1. monoclinic ZrO2 (No. 14), F–Si complex (F_O–Si_Zr), charge -1, on the O site with 4 Zr at 2.15 to 2.27 Å, atom: Zr with 6 O at 2.01 to 2.22 Å and 1 F at 2.21 Å, 2.2 Å from the defect: r2SCAN meta-GGA Zr Bader charge q (ground state) 2.66 e, Bader charge difference Δq of Zr (defective minus pristine crystal) 0.00 e
2. Mo3Al (Pm-3n), Zr on Al's site: r2SCAN meta-GGA QTAIM atomic charge q(Zr) 1.19 e, local magnetic moment on Zr 0 μB, defect relaxation volume 8.7 Å³, d_min(Zr-Mo) 2.82 Å